DFT results

crystal & case & theory & remark & result \\
\hline
N dangling bond (two Si back-bonds) carrying added H in the interface region of Si$_3$N$_4$ on polar Al$_{0.25}$Ga$_{0.75}$N & Si$_3$N$_4$/Al$_{0.25}$Ga$_{0.75}$N interface #2 (N-polar, (000-1)), 4.6 Å on the amorphous Si$_3$N$_4$ side & HISS & one site in one model; shallow levels aren't counted; a lower structure may be missing & charge state with the lowest formation energy at every Fermi level in the Al$_{0.25}$Ga$_{0.75}$N gap 0.00 e \\
4H-carborundum & Sc-C pair (ScSi–CSi), 4H polytype, charge 0, spin 1/2, on the hexagonal site of Si and the quasi-cubic site of Si, about Cs symmetry, nucleus: Si with 4 C at 1.84 to 1.88 Å, 1.86 Å from the atom with the most spin, mean of 2 alike & PBEsol on HSE06 geometries & the isotropic part lacks core polarization & ²⁹Si isotropic hyperfine coupling constant 20.9 MHz; ²⁹Si anisotropic HFCC A$_{aniso}$ (A∥ = A$_{iso}$ + 2A_aniso) 0.21 MHz \\
gas-phase silylation reaction In(CH$_3$)$_3$ + Si$_2$Cl$_6$ → In(SiCl$_3$)(CH$_3$)$_2$ + SiCl$_3$CH$_3$ & - & ωB97X-D3(BJ) & - & Δ$_r$S(298 K, 1 bar) 1.1 J/(mol K); ΔZPE of reaction 4.6 kJ/mol \\
shorted FeCAP made of (001)-oriented Pca21 Hf$_{0.5}$Zr$_{0.5}$O$_2$ and W(110) electrodes & t = 8 cation layers, ordered alloy, bcc W strained to film, monodomain, abrupt interfaces, P = 0 for cubic fluorite, +1/2 F per outermost cation at top interface, P up (toward top) & LDA on r2SCAN+rVV10 geometries & the same calculation in HSE06 missed its lab check & electron SBH at the interface on the head side of the polarization vector 1.81 eV \\
hydroxylated wurtzite ZnO(10-10) with 3.0 terminal OH, 3.0 bridging OH and 3.0 H$_2$O per nm² & surface O atom (bonded to H and Zn, and to Hf of the adsorbate; accepting an H bond from O; 0.1 Å above the adsorbate-free surface's top heavy atom) beside the adsorbed product of the step O-H* + Hf(NMe2)4 → O-Hf(NMe2)3* + HNMe2, adsorbed at an areal density of 0.75/nm² & r2SCAN+rVV10 & the product may have lower forms & oxygen–hydrogen bond length 0.97 Å; oxygen–zinc bond length 1.97 Å; substrate–adsorbate bond distance d(O–Hf) 2.18 Å; H···A contact length of the accepted hydrogen bond (D = O) 2.02 Å \\
hydroxylated anatase TiO$_2$(001) surface (4.7 terminal OH/nm²) & surface Ti atom (bonded to 5 O, and to O of the adsorbate; 1.5 Å below the adsorbate-free surface's top heavy atom) beside the adsorbed product of the step O-Ti(OtBu)3* + H2O → O-Ti(OH)(OtBu)2* + tBuOH (earlier: Ti(OtBu)4 binds at O-H and loses OtBu as tBuOH), adsorbed at an areal density of 0.78/nm² & HSE06 ΔSCF on r2SCAN+rVV10 geometries & its lab check passed, but had no case like this; the real surface's full reconstruction is left out; its calibration, in a metal, may not carry over; the product may have lower forms; less sure for a transition metal in a compound & Ti 2p3/2 BE (vs. E$_{vac}$ of the adsorbate-free surface, one-point calibration to experiment) 463.71 eV \\
m-hafnium(IV) oxide & vacancy-Sr pair (VO–SrHf), charge -1, spin 1/2, on the O site with 3 Hf at a mean 2.08 Å, about C1 symmetry, nucleus: Hf with 6 O at 2.05 to 2.18 Å, with the most spin & HSE06 & hardly checked against measurements for such a metal; the orbital term is left out, and may be large; the isotropic part lacks core polarization & hafnium-177 hyperfine interaction tensor eigenvalue closest to zero 207 MHz; ¹⁷⁷Hf HFC principal value A$_{ii}$ (second largest in magnitude) 214 MHz; ¹⁷⁷Hf A-tensor eigenvalue of largest magnitude 253 MHz \\
the reaction CH3OH* → CH3O* + H* on Mo(110) precovered with 10.7 O per nm² & 1.12 nm² cell & harmonic transition-state theory on r2SCAN+rVV10//rev-vdW-DF2 & the same calculation in rev-vdW-DF2 missed its lab check on clean surfaces' barriers; the layer has a lower arrangement that the search missed & log10 of the forward rate coefficient in s⁻¹ at 200 °C 6.6; log10 of the forward rate coefficient in s⁻¹ at 300 °C 7.6; log10 of the forward rate coefficient in s⁻¹ at 400 °C 8.4 \\
tetragonal strontium titanium trioxide & Tc on the Ti site (TcTi), net spin moment: 1 μB for charge +2, 2 μB for charge +1 & DD-r2SCAN & depends on the cell's size; may include a distortion of the host itself & configuration-coordinate difference ΔQ between the q = +2 and q = +1 equilibrium geometries 2.30 amu^½ Å; largest shift in atomic position between the relaxed +2 and +1 charge states 0.12 Å \\
amorphous SiO2 with 4.1 F per nm² & ligand transfer F* + HI → I* + HF, which hands I to a top Si atom (originally bonded to 3 O and 1 F), 1.45 nm² cell & transition-state theory on r2SCAN+rVV10 & this method missed its lab check on barriers; one patch of a glass that a learned potential made; the surface is metastable, as it has a lower form & log10 of the gas-surface reaction rate per open site in s⁻¹ at 1 Torr and 150 °C, gas phase as the initial state -17.8; log10 of the gas-surface reaction rate per open site in s⁻¹ at 1 Torr and 250 °C, gas phase as the initial state -14.0; log10 of the gas-surface reaction rate per open site in s⁻¹ at 1 Torr and 350 °C, gas phase as the initial state -11.3; log10 of the surface reaction rate constant in s⁻¹ at 150 °C, from the adsorbed state -11.3; log10 of the surface reaction rate constant in s⁻¹ at 250 °C, from the adsorbed state -6.9; log10 of the surface reaction rate constant in s⁻¹ at 350 °C, from the adsorbed state -3.9 \\
sapphire (aluminum(III) oxide) & interstitial W (W$_{\mathrm{i}}$), net spin moment: 2 μB for charge +2, 1 μB for charge +1 & r2SCAN & such values missed their lab check & full width at half maximum of the emission band at 0 K for electron capture at charge +2 0.72 eV; photoluminescence linewidth at 0 K for recombination of a valence-band hole with the defect in charge state +1 0.73 eV \\
(001)-oriented polar orthorhombic Hf$_{0.5}$Zr$_{0.5}$O$_2$ (space group Pca2_1) between short-circuited oxygen-terminated RuO$_2$(100) electrodes & 8 cation planes thick, ordered alloy, rutile RuO2 strained to fit the film, abrupt single-domain model, polarization counted from cubic fluorite, with 1/2 O removed for each outermost cation at its top interface, polarized toward the top interface, polarity named as it started, at the interface that the polarization points toward & r2SCAN+rVV10 & not checked against measurements; the film didn't stay uniform, so its phase and any polarization are only the starting ones; the relaxation didn't fully converge; an electrode reconstructed; the film reconstructed here & distance between the film's outermost cation plane and the first electrode plane 1.30 Å; Δz$_{buckling}$ (first electrode layer) 0.50 Å; Q$_{Bader}$/A of the electrode's nearer half -4.60 e/nm²; average atoms-in-molecules (AIM) charge q(O) of the film's outermost oxygen -1.18 e; furthest extent of the film's oxygen beyond its last cation layer towards the electrode 1.18 Å \\
amorphous InGaZnO_x (In/Ga/Zn molar ratio 2/1/3) & Zn atom (bonded to 4 O; 3.69 Å from the defect) at interstitial H (charge -1; as a hydroxyl; nearest metals Zn at 2.5 Å, Zn at 2.6 Å, Zn at 2.6 Å, Ga at 2.7 Å and In at 2.7 Å) & HSE06 on r2SCAN geometries & such values missed their lab check; a learned potential made the glass; it may ionize in a larger cell; metals trap two of the electrons, and in HSE06 such forms are almost never as stable as charge +1 & C_Q(⁶⁷Zn) 12.9 MHz \\
bare Rh(111) & surface Rh atom (bonded to 9 Rh, and to I of the adsorbate; 0.1 Å above the adsorbate-free surface's top heavy atom; one of 3 alike) beside intact adsorbed HI, coverage 1.01 per nm² & r2SCAN+rVV10 & at best metastable, as a reacted form is lower & minimum Rh–Rh bond length 2.65 Å; longest Rh–Rh bond length 2.76 Å; substrate–adsorbate bond distance d(Rh–I) 2.63 Å \\
aqueous oxidation of the Si-P bond of SiH2(OH)-PH2 (a cluster model of phosphorus-doped silicon) by ClO⁻ & extra explicit H2O: 3, etchant: 1 mol/L, reaction type: multistep oxidation & PBE0-D3(BJ)/SMD//B3LYP-D4 & this method missed its lab check; only the oxidant's O transfer was searched, and its Cl transfer may be much faster & Gibbs energy of activation at 25 °C taken as the largest increase from the reactants or any preceding minimum 37.8 kJ/mol; log₁₀(k$_{TST}$/s⁻¹) per bond (25 °C, [etchant] = 1 M) 6.2 \\
amorphous InGaZnO_x (In/Ga/Zn molar ratio 1/3/2) & O atom (neighbours Ga at 1.87 Å (which has 4 O), Zn at 1.89 Å (3 O), In at 2.08 Å (5 O); 3.74 Å from the defect) at an O vacancy holding one H (charge -1; as H on metal; the missing O was bonded to 2 In, 1 Ga and 1 Zn; nearest metals Ga at 2.1 Å, In at 2.2 Å, Zn at 2.2 Å, In at 2.4 Å and Zn at 3.2 Å) & LAK ΔSCF on r2SCAN geometries & not checked against measurements; a learned potential made the glass; it may ionize in a larger cell; metals trap two of the electrons, and in HSE06 such forms are almost never as stable as charge +1; without the cell's charged background, about 0.2 eV higher per unit of positive charge & XPS chemical shift ΔE$_b$ of the O 1s level relative to its mean in the defect-free film -0.38 eV \\